Compound; System; Functional; Remark; Result
Si(100)-(2×1), with one H on each dimer atom; "Al atom (in C2H6Al; bonded to 2 C, and to Si of the surface) of reacted AlHMe2 (inserted into a surface Si-Si bond), coverage 0.85 per nm²"; HSE06 ΔSCF on r2SCAN+rVV10 geometries; "not checked against measurements; other products may be lower"; core-level Al 2p3/2 binding-energy shift (relative to Al bonded to H and 2 C in gaseous AlHMe2) -2.20 eV
hydroxylated anatase TiO2(001), with 4.7 terminal OH per nm²; "Ti atom (in C9H21O6Ti; bonded to 3 O, and to 2 O of the surface) of the adsorbed product of the step O-Ti(OiPr)3* + O3 → O-Ti(OiPr)2(OCMe2-OOOH)* (earlier: Ti(OiPr)4 binds at O-H and loses OiPr as iPrOH), coverage 0.78 per nm²"; PBEsol ΔSCF on r2SCAN+rVV10 geometries; "its lab check passed, but had no case like this; the real surface's full reconstruction is left out; its calibration, in a metal, may not carry over; the product may have lower forms; less sure for a transition metal in a compound"; binding energy Eb of the titanium 2p3/2 level with respect to the vacuum level of the surface without adsorbates (calibrated to one measured line) 462.26 eV
HF on hydroxylated monoclinic ZrO₂(-111) with 4.5 bridging OH per nm²; coverage 0.75 per nm², reacted: split into F (on Zr) and H (on O), 1 F-H bond opened; r2SCAN+rVV10; "not checked against measurements; other products may be lower"; reactive adsorption energy from the gas (negative if exothermic) -1.77 eV
amorphous HfO2 with 6.7 OH per nm²; "reaction C6H15OSi* + H* → C6H16OSi at a full inhibitor layer of butyl(dimethylamino)dimethylsilane (bound by SiMe2(nBu)(NMe2) + H* → SiC6H15* + C2H7N; 2.5 per nm²), 1.19 nm² cell"; HSE06-D3(BJ)//r2SCAN+rVV10; "r2SCAN+rVV10 missed its lab check on layers' densities and losses; crowded by its periodic images; one patch of a glass that a learned potential made"; ΔE‡ 0.47 eV
bare W(110) vs. amorphous Si₃N₄, NH₂ and NH densities 4.3 and 4.3 nm⁻²; "initial uptake of tetrakis(dimethylamido)hafnium after the inhibitor 1,3-diisopropylimidazol-2-ylidene (100 Pa; a layer with a one-molecule gap in each cell wherever it stays), p_precursor = 10 Pa"; transition-state theory on rev-vdW-DF2//r2SCAN+rVV10 (no better than guessing on published processes); "this method missed its lab check on sticking probabilities; first steps on ideal surfaces, not a film's selectivity; one patch of a glass that a learned potential made; the slab has a lower form; this approach missed its lab check on selectivity; uptake on W(110) may be too high"; "log10 of the ratio of the uptake rate on W(110) to that on Si₃N₄ at 150 °C 3.5; log10 of the ratio of the uptake rate on W(110) to that on Si₃N₄ at 250 °C 4.9; log10 of the ratio of the uptake rate on W(110) to that on Si₃N₄ at 350 °C 5.8"
MoF₅(a) → MoF₄(a) + F(a) on the Mo(110) facet; -; harmonic transition-state theory on RPBE//rev-vdW-DF2; it probably has a faster way to split; "200 °C forward rate constant, log10(k/s⁻¹) 10.9; 300 °C forward rate constant, log10(k/s⁻¹) 11.1; 400 °C forward rate constant, log10(k/s⁻¹) 11.3; log10 of the backward rate constant in site⁻¹ s⁻¹ at 300 °C and unit coverages 7.1; log10 of the reactive uptake coefficient per gas-surface collision at T = 300 °C 0.0"
bare Cu(111); reaction aniline → C6H6N* + H* (by C-H scission), 0.88 nm² cell; rev-vdW-DF2//r2SCAN+rVV10; r2SCAN+rVV10 missed its lab check on barriers; "activation energy Ea referenced to the adsorbed state 1.50 eV; TS energy relative to separated reactants 0.64 eV"
amorphous InGaZnO4 (cooled at 3 K/ps); "O atom (bonded to 1 In and 2 Ga; 2.87 Å from the defect) at an O vacancy holding one H (charge +1; as H on metal; the missing O was bonded to 1 In, 1 Ga and 1 Zn; nearest metals In at 1.7 Å, Ga at 2.1 Å, Zn at 2.2 Å, Zn at 2.8 Å and Ga at 3.0 Å)"; DFT-r2SCAN; "not checked against measurements; a learned potential made the glass; without the cell's charged background, about 0.2 eV higher per unit of positive charge; with the core hole its sign may differ"; "initial-state O 1s binding energy relative to the average for oxygen in the defect-free film 0.35 eV; ΔEB(O 1s, initial state) with respect to the same site in the defect-free cell 0.09 eV"
theta-Al₂O₃; Hᵢ, charge 0, spin 1/2, about Cs symmetry, nucleus: O with 3 Al at 1.77 to 1.87 Å, 2.21 Å from the atom with the most spin, mean of 2 alike; DFT-HSE06; this charge is never the stable one; "¹⁷O Fermi contact term -38.6 MHz; anisotropic ¹⁷O hyperfine coupling constant b (A∥ = a + 2b) -7.32 MHz; CQ(¹⁷O) 2.93 MHz; asymmetry parameter of the electric-field-gradient (EFG) tensor 0.13; spin-up minus spin-down electron count in the atom's Voronoi cell 0.041 electrons; s-orbital spin population in the atom's PAW sphere 0.005 electrons"
the reaction SiH2* → SiH* + H* on Ru(10-11); -; r2SCAN+rVV10//rev-vdW-DF2; not checked against measurements; reaction energy with each species adsorbed separately -0.93 eV
gas-phase ion-pair formation e⁻ + GaH2(SMe) → GaH2⁺ + SMe⁻ + e⁻; -; CCSD(T)//ωB97X-D3(BJ); not checked against measurements; minimum energy thermochemically required for the reaction at 0 K 8.78 eV
amorphous In-Zn oxide (In:Zn = 1:1); "Zn atom (bonded to 5 O; 3.79 Å from the defect) at an O vacancy holding two H (charge +2; as one H on metal and a hydroxyl; the missing O was bonded to 3 In and 1 Zn; nearest metals Zn at 1.9 Å, In at 2.2 Å, In at 2.2 Å, In at 2.7 Å and Zn at 3.3 Å)"; LAK on r2SCAN geometries; "such values missed their lab check; a learned potential made the glass; the structure isn't a minimum in HSE06"; C_Q(⁶⁷Zn) -16.9 MHz